Computed values

- orthorhombic nickel germanide (Pnma), isolated Sc impurity: DFT-r2SCAN (remark: it replaces Ge; with a chemical potential of -0.23 eV for the replaced atom) solution enthalpy referenced to the pure solute element -0.68 eV
- wolframite-type ScNbO4 (P2/c), O vacancy, site 4g at 0.28 0.39 0.06: DFT-HSE06 (remark: further charges may be stable) emission bandwidth at 300 K for hole capture by a center of charge +1 0.69 eV